Formula & Space group & Functional & Result \\
\hline
PbSr₂O₄ & #55 & r²SCAN & principal component of the electric field gradient at the strontium site -6.78 ×10²¹ V/m²; ηQ(Sr) 0.18; absolute value of the nuclear quadrupole coupling constant of strontium 50.0 MHz; highest pure quadrupole resonance frequency of strontium 8.31 MHz; principal component of the electric field gradient at the lead site -30.1 ×10²¹ V/m²; ηQ(Pb) 0.70 \\
NaUO2Br2 & Amm2 & r2SCAN+U & ΔE_hull 43 meV atom⁻¹; ρ_calc 4.89 g/cm3 \\
Fe₄TeSe₃ & #38 & r2SCAN+rVV10 & average Bader volume of Fe 13.1 Å³; average Bader volume of Te 34.8 Å³; average Bader volume of Se 30.0 Å³ \\
NbCeKO₅ & #15 & r2SCAN shifted to the HSE06 gap & static refractive index n(0) 1.87; electronic part of the relative permittivity (εel) 3.50; index of refraction at 589 nm 1.91; optical anisotropy Δn in the long-wavelength limit 0.155; optical anisotropy Δn (589 nm) 0.172; Abbe coefficient 28 \\
InSHSe & #36 & HSE & theoretical smallest direct band-gap energy Eg,dir 2.23 eV; theoretical electronic band gap Eg with SOC included 2.17 eV \\
EuLiSb & #62 & r2SCAN+rVV10 & bulk modulus K 39 GPa \\
Y2IrB6 & Pbam & r²SCAN & mean atomic volume 10.7 Å³ per atom \\
Tl3La2AcSe6 & C2/m & r2SCAN+rVV10 & number of electrons in occupied 6d states per Ac atom 1.8; number of electrons in occupied 5f states per Ac atom 0.5; mean energy of the filled actinium 5f states measured from the valence band edge -2.80 eV; number of electrons in occupied 4p states per Se atom 4.6; mean energy of the filled selenium 4p states measured from the valence band edge -2.02 eV \\
Sr₂SiSe₄ & #11 & r2SCAN+rVV10 & elastic stiffness C46 -2.2 GPa \\
WV₂Ti & #225 & r²SCAN & mean atomic spin moment of vanadium including its induced spin density 1.39 μ_B \\
In₂CeCsCl₆ & #146 & r2SCAN+U & mean energy of the filled indium 5s states measured from the valence band edge -2.47 eV; number of electrons in occupied 5p states per In atom 0.7; number of electrons in occupied 3p states per Cl atom 5.5; mean energy of the filled chlorine 3p states measured from the valence band edge -2.95 eV \\
PaNa₃S₄ & #65 & r2SCAN shifted to the HSE06 gap & direct optical absorption onset E_onset at 1 μm⁻¹ 3.03 eV; theoretical offset of the absorption onset above the band gap 0.24 eV; direct optical absorption onset E_onset at 10 μm⁻¹ 3.16 eV; α_direct at λ = 589 nm 0.00 per μm; ideal solar cell efficiency η (thickness L = 0.5 μm, direct absorption) 4.4 % \\